Simulation summary

Formula, Space group, Case, Theory, Result
C5 Mo1 Ti3 V1, Cm, -, HSE, density of states within about 0.2 eV of the Fermi level 0.216 states/eV per atom
B1 C1 Ti4, Imma, at 16 GPa, GGA-PBEsol, volume 12 Å³ per atom
Mg4 S1 Sb2, I4/mmm, -, r2SCAN+SOC, electron effective mass 0.18 electron masses
As1 Ge1 La4 Te2, P2/m, -, GGA-PBEsol, volume 31 Å³ per atom